{"compound": "ordered Ga₀.₂₅Al₀.₇₅P", "space_group": "P4̄3m", "system": "substitutional Sc impurity at the Ga site (Sc_Ga), an ordered alloy", "method": "HSE06", "r_min(Sc–P), charge state q = 0 [Å]": 2.51, "off-center displacement of Sc (charge state 0) [Å]": 0.01}